First-principles data

| crystal | symmetry | case | method | remark | result | experiment |
|---|---|---|---|---|---|---|
| cubic Tl₂AgTiF₆ | Fm-3m, no. 225 | - | RPBE | doubtful: it includes the strain energy of another functional's geometry | E_form -2.32 eV atom⁻¹ | - |
| hexagonal SiC (10-10) | P6₃/mmc, no. 194 | film thickness 7.4 Å | PBE | doubtful: it includes the strain energy of another functional's geometry | γ_surf 2.95 J m-2 | SiC (phase not stated): mean surface energy 2.8 J/m² (ceramic) |
| Cd3CoS4 | Amm2 | - | optB88-vdW | - | magnetic moment 0.38 μ_B/atom | - |
| monoclinic ScCu₃In₂O₆ | C2/m, no. 12 | - | SevenNet-0 (machine-learned potential) | - | bulk elastic modulus 129 GPa | - |
| ferroelectric LiNbO₃ (11-20) | R3c, no. 161 | film thickness 10.3 Å | revTPSS | - | theoretical smallest valence-to-conduction band gap at the same k-point 3.186 eV | bulk LiNbO3 (R3c): smallest direct gap 3.9 eV (single crystal, 298 K, direct transition) |
| orthorhombic ordered Sn₀.₇₅Ge₀.₂₅O₂ | Immm, no. 71 | Sb(Sn) (site 2 of 2), 1 out of 6 | PBEsol | - | substitution energy E_sub 1.33 eV | - |
| trigonal ordered Mg₀.₃₇₅Cd₀.₁₂₅Zn₀.₅O | P3m1, no. 156 | - | PBEsol | - | hole effective mass (harmonic mean over directions) 0.642 mₑ; formation energy referenced to the P3m1 phases of CdZnO₂ and MgZnO₂ -1.472 meV per atom | - |
| monoclinic Ba₂Pd₇Hg₃O₁₄ | C2/m, no. 12 | Bᵢ⁰, simulation box of 26 atoms | r2SCAN | - | N(E) within ~0.4 eV of EF 0.242 states/eV per atom | - |